1. YScC [P2/m, monoclinic], +1.6% uniaxial strain along [010]: PET-OMat-S (machine-learned potential) elastic strain energy 2.085 meV per atom, uniaxial stress (tension positive) 2.005 GPa